Computed values

* hexagonal SnC in P6<sub>3</sub>mc, +1.5% uniaxial strain along [1-100]: WC electron effective mass 0.08 m0